{"compound": "PtF₅I + HI → PtF₄I₂ + HF (gas-phase protonolysis)", "method": "PBE0-D3(BJ)//ωB97X-D3(BJ)", "remark": "the same calculation in ωB97M-V missed its lab check on activation energies; a lower saddle may exist; one step's saddle wasn't found in DFT; strong spin-orbit coupling is left out", "enthalpy of the transition state at 298 K relative to the separated reactants for step 2 of 2 on the triplet pathway [kJ mol⁻¹]": -139.1}
{"compound": "the gas-phase protolysis Pt(OH)F5 + H2O → Pt(OH)2F4 + HF", "method": "CCSD(T)//ωB97X-D3(BJ)", "remark": "the same calculation in ωB97M-V missed its lab check on activation energies; strong spin-orbit coupling is left out; its basis overbinds saddles with such heavy atoms, so the barrier is probably too low", "enthalpy of the transition state at 298 K relative to the separated reactants for step 1 of 2 on the triplet pathway [kJ mol⁻¹]": 22.4}
{"compound": "the gas-phase protolysis Ru(CH3)Cp(CO)2 + HCOOH → Ru(HCOO)Cp(CO)2 + CH4", "method": "r2SCAN-D4//ωB97X-D3(BJ)", "remark": "the same calculation in ωB97M-V missed its lab check on activation energies; one step's saddle wasn't found in DFT", "enthalpy of the singlet transition state for step 1 of 2 relative to the separated reactants at 298 K [kJ mol⁻¹]": 101.4}
{"compound": "gas-phase ligand exchange NiH(tmeda)Cl + AlH3 → NiH2(tmeda) + AlH2Cl", "system": "tmeda: tetramethylethylenediamine", "method": "r2SCAN-D4//ωB97X-D3(BJ)", "remark": "not checked against measurements; a ground state's spin is unsure", "enthalpy of the singlet transition state for step 2 of 2 relative to the separated reactants at 298 K [kJ mol⁻¹]": -164.5}
{"compound": "the gas-phase oxidative addition Ir(EtCp)(CO) + SiH2Cl2 → IrH(SiHCl2)(EtCp)(CO)", "method": "PW6B95-D3(BJ)//ωB97X-D3(BJ)", "remark": "the same calculation in ωB97M-V missed its lab check on activation energies; part of the path wasn't followed, so the barrier may be higher; a lower saddle may exist; strong spin-orbit coupling is left out", "transition-state enthalpy at 298 K relative to the separated reactants, triplet path [kJ mol⁻¹]": -11.8}
{"compound": "gas-phase reaction CoCp(CO)2 + SiF(OSiH3)3 → CoF(CO)2 + Si(OSiH3)3(cyclo[CHCHCHCHCH])", "system": "second reactant: a molecular model of a fluoride; surface modeled: silica", "method": "ωB97M-V//ωB97X-D3(BJ)", "remark": "not checked against measurements; another of the model's groups binds in the highest saddle, which may lie too low", "enthalpy of the singlet transition state for step 1 of 2 relative to the separated reactants at 298 K [kJ mol⁻¹]": 189.9}